Computed values

1. amorphous InGaZnO4 (a-InGaZnO4), O atom (bonded to 2 In and 1 Ga; 2.71 Å from the defect) at an O vacancy holding two H (charge 0; as two H on metals; the missing O was bonded to 2 Ga and 1 Zn; nearest metals Ga at 1.7 Å, Ga at 1.9 Å, Zn at 2.0 Å, Zn at 3.8 Å and In at 3.9 Å): HSE06 on r2SCAN geometries (remark: such values missed their lab check; a learned potential made the glass) oxygen-17 quadrupolar coupling C_Q 4.46 MHz